Simulation summary

r2SCAN gives orthorhombic Zr2Rh in Pnma a principal EFG component Vzz at the Rh site of 6.05 ×10²¹ V/m² and a Rh quadrupolar asymmetry parameter ηQ of 0.06.

r2SCAN+rVV10 predicts that BaYAuSe2S in Cmcm has a principal EFG component Vzz at the Ba site of 0.79 ×10²¹ V/m², a Ba quadrupolar asymmetry parameter ηQ of 0.72, a Ba quadrupolar coupling constant CQ (absolute value) of 4.49 MHz, a maximum barium nuclear quadrupole resonance (NQR) frequency of 2.43 MHz, a principal EFG component Vzz at the Y site of 2.39 ×10²¹ V/m² and an Y quadrupolar asymmetry parameter ηQ of 0.61.

r2SCAN+rVV10 predicts that RbTl2Br3 in Immm has a principal EFG component Vzz at the Rb site of 0.85 ×10²¹ V/m², a Rb quadrupolar asymmetry parameter ηQ of 0.94, a Rb quadrupolar coupling constant CQ (absolute value) of 2.73 MHz, a maximum rubidium nuclear quadrupole resonance (NQR) frequency of 1.55 MHz, a principal EFG component Vzz at the Tl site of 0.56 ×10²¹ V/m² and a Tl quadrupolar asymmetry parameter ηQ of 0.97.

r2SCAN gives La2CF2 in P-3m1 a principal EFG component Vzz at the F site of 0.25 ×10²¹ V/m² and a F quadrupolar asymmetry parameter ηQ of 0.00.